Simulation summary

With r2SCAN, we obtain for Y2CoC4 in Ibam a Curie Weiss temperature of 180 K.
With r2SCAN, we obtain for the Mössbauer signal from 193Ir nuclei in In₂Ir₂RhY₃Ge in Amm2, No. 38 a quadrupole splitting (Ir) of 5.19 mm/s, a field gradient Vzz (Ir) of 32.9 ×10²¹ V/m² and a field gradient's asymmetry (Ir) of 0.37.
With r2SCAN+rVV10, we obtain for OsLa₆Cl₁₁ in C2/m, No. 12 an energy above hull of 0.0 meV/atom, a cohesive energy of 5.12 eV/atom, a density of 4.70 g/cm³ and a formation energy with spin-orbit coupling of -2.425 eV/atom.
Calculations on Al₂Ir₂CoHf₂Mg in P4̄m2, No. 115 with r2SCAN yield a field gradient Vzz (Hf) of -8.32 ×10²¹ V/m².
With r2SCAN, we obtain for CsV4S8 in C2 a mean Bader charge (Cs) of 0.88 e, a mean Bader charge (V) of 1.57 e and a mean Bader charge (S) of -0.90 e.
Calculations on SnCdCu₂Te₄ in I4̄2m, No. 121 with GW (G₀W₀@HSE06) yield a computed band gap of 0.89 eV.
Calculations on Ni on Ta's site in BiTa7O19 in P-6c2 (site 2c at 1/3 2/3 0) with r2SCAN with HSE06 band edges (remark: further charges may be stable) yield a transition level above valence band (+2/-1) of 1.03 eV and a transition level below conduction band (+2/-1) of 3.39 eV.
Calculations on the GaN(0001)–Co interface with r2SCAN yield an interface energy of 2.28 J/m².
With r2SCAN+rVV10, we obtain for OsCs₂Cl₂F₄ in Fmmm, No. 69 a quadrupole coupling size (Os) of 676 MHz and a highest NQR line (Os) of 338 MHz.
With r2SCAN, we obtain for the Mössbauer signal from 193Ir nuclei in PdIrTi₆ in I4/mmm, No. 139 a quadrupole splitting (Ir) of -4.19 mm/s, a field gradient Vzz (Ir) of -27.2 ×10²¹ V/m² and a field gradient's asymmetry (Ir) of 0.00.
Calculations on MgS₂O₆F₂ in P3̄, No. 147 (at T = 300 K) with r2SCAN+rVV10 yield a lattice thermal conductivity of 2.4 W/(m K), an isotopically pure lattice thermal conductivity of 2.4 W/(m K), a lattice thermal conductivity in 100 nm grains of 2.0 W/(m K), a lattice thermal diffusivity of 1.2 mm²/s and a heat capacity weighted anharmonic linewidth percent of frequency of 2.5.
Calculations on Cr₂C₃N₆ in R3̄c, No. 167 (at T = 300 K) with r2SCAN yield a four phonon percent of heat carrying phonons scattering of 5 and a tunnelling percent of conductivity of 1.